Computed values

Q: What does SCAN give for Al6S2OSe6 in No. 44 (remark: doubtful: it includes the strain energy of another functional's geometry)?
A: The formation enthalpy is -1.26 eV/atom.

Task: estimate the SevenNet-0 (machine-learned potential) result for Cr3Sn in No. 223.
Answer: formation enthalpy 0.12 eV/atom

Q: What does SevenNet-0+D3(BJ) (machine-learned potential) give for Ba2ScBiPb2O9 in No. 65?
A: The formation enthalpy is -1.94 eV/atom.

Q: What does PET-OMat-S (machine-learned potential) give for Sr2FeWSe6 in Fm-3m?
A: The formation enthalpy is -0.66 eV/atom.